Calculations on BaOsF<sub>6</sub> (R-3m) with HSE yield a lattice parameter a of 7.580 Å, a c of 7.285 Å, a crystallographic density D<sub>x</sub> of 6.068 g/cm3, a mean NN distance of 2.051 Å, a minimum first-shell distance around Ba of 2.828 Å and a maximum first-shell bond length around barium of 2.920 Å. Calculations on Cr<sub>3</sub>Te<sub>4</sub> (C2/m) with BEEF-vdW (remark: doubtful: it includes the strain energy of another functional's geometry) yield a formation energy from the elements of -0.2 eV/atom. With PBEsol+DMFT, we obtain for VFeAs2 (Pmc21) a maximum long-time d-shell magnetic moment in the paramagnetic phase of 1.079 μB, a maximum equal-time d-shell moment of 1.991 μB and a ratio of the quasiparticle effective mass to the band mass of 2.296. With GGA-PBEsol, we obtain for AuAlS<sub>2</sub> (P4<sub>2</sub>/m) (remark: doubtful: it relaxed to a cell whose proportions differ from the given one's by over 8%) an elastic Debye temperature θ<sub>D</sub> of 145.3 K. With GGA-PBEsol, we obtain for Li<sub>3</sub>AcAs<sub>2</sub> (P-3m1) a mean atomic volume of 20 A^3/atom. With GGA-PBEsol, we obtain for KZr3O6 (Cm) a formation energy from the elements of -3.0 eV/atom. Calculations on Hf<sub>4</sub>CN<sub>3</sub> (C2/c) (applied [010]–[100] shear of +4.5%) with r²SCAN yield an electronic density of states near the Fermi level (within about 0.4 eV) of 0.252 states/eV per atom, a total energy per atom referenced to zero strain of 13.25 meV/atom and a stress in shear of 8.012 GPa. With vdW-DF-C09, we obtain for MoCo<sub>7</sub> (P-6m2) a net magnetic moment μ of 0.8 μB/atom. With HSE, we obtain for SrCa<sub>2</sub>TeN<sub>4</sub> (Pmn2<sub>1</sub>) a formation energy from the elements of -0.5 eV/atom. Calculations on BaSrTl2I6 (R3) with PBE0 yield a strong optical absorption onset E<sub>onset</sub> at 10 μm⁻¹ of 5.192 eV, an optical reflectance for 589 nm light of 10.05 %, a refractive index at 589 nm of 1.928, an imaginary refractive index (589 nm) of 0.000, a refractive index at 193 nm of 2.241 and an imaginary refractive index (193 nm) of 1.479. Calculations on Sn2Cd3SeTe4 (I4mm) with GGA-PBEsol yield a formation energy from the elements of -0.3 eV/atom. Calculations on Ru<sub>3</sub>Co<sub>4</sub>Ga (P4/mmm) with MACE-MPA-0 (machine-learned potential) yield a bulk modulus B of 215 GPa. Calculations on In<sub>7</sub>Zn<sub>5</sub> (Pmm2) with r²SCAN yield a crystallographic density D<sub>x</sub> of 7.330 g/cm3, a mean NN distance of 2.861 Å, a lattice parameter a of 3.083 Å, a unit cell dimension b of 9.202 Å, a c of 9.028 Å and a ⟨d⟩ from the Zn site to its 12 NNs of 3.027 Å. With Stillinger-Weber (force field), we obtain for Hg6S5Te (R3) a mean atomic volume of 26 A^3/atom. Calculations on RbZn<sub>4</sub>P<sub>3</sub> (R-3m) with TASK yield an electron effective mass m* of 0.31 m_e. With mBEEF, we obtain for Sc<sub>4</sub>ZrAg (P4/mmm) (under biaxial strain of +0.8% in the (001) plane) an electronic density of states near the Fermi level (within about 0.2 eV) of 1.323 states/eV per atom. Calculations on ordered Mg<sub>0.2</sub>Cd<sub>0.4</sub>Hg<sub>0.4</sub>Se (I-4m2) with GGA-PBEsol yield a formation energy from the elements of -0.5 eV/atom. With GGA-PBEsol, we obtain for SrCaPd<sub>2</sub>CuGe<sub>3</sub> (P1) (-1% uniaxial strain parallel to [001]) an electronic density of states near the Fermi level (within about 0.4 eV) of 0.545 states/eV per atom, a total energy per atom referenced to zero strain of 0.329 meV/atom and a uniaxial stress (+ tensile, − compressive) of -0.526 GPa. Calculations on Al3B3N5Sb (Cm) with LDA yield an electronic density of states near the Fermi level (within about 0.4 eV) of 0.167 states/eV per atom. Calculations on In<sub>3</sub>Se<sub>4</sub> (R-3m) (under 3 GPa) with r2SCAN+D3(BJ) yield an electronic density of states near the Fermi level (within about 0.2 eV) of 0.151 states/eV per atom. Calculations on CrCo<sub>3</sub> (P6<sub>3</sub>/mmc) with v2-sregTM yield an electronic density of states near the Fermi level (within about 0.2 eV) of 1.198 states/eV per atom. Calculations on TiV<sub>5</sub>C<sub>4</sub> (P4/m) with GFN1-xTB (tight binding) (remark: without LO-TO splitting) yield a highest optical phonon frequency at Γ of 1168 1/cm. With HSE, we obtain for CsLiTeBr4Cl2 (C2) (at 4 GPa) a maximum first-shell bond length around cesium of 3.400 Å and a ΔV/V<sub>0</sub> of -19.94 %. With GGA-PBEsol, we obtain for KGaBiH (P3m1) an elastic tensor component C<sub>44</sub> of 12.15 GPa, a Poisson's ratio (Voigt–Reuss–Hill average) of 0.236, a speed of sound (longitudinal, polycrystalline) of 2.879 km/s, a polycrystalline shear wave velocity of 1.691 km/s and an elastic Debye temperature θ<sub>D</sub> of 189.9 K.